Simulation summary

Within rev-vdW-DF2, monoclinic CdHgSe4Sn2 (#6) is found to have a mixing enthalpy with respect to R3m SnHgSe2 and R3m SnCdSe2 of 0.522 meV per atom.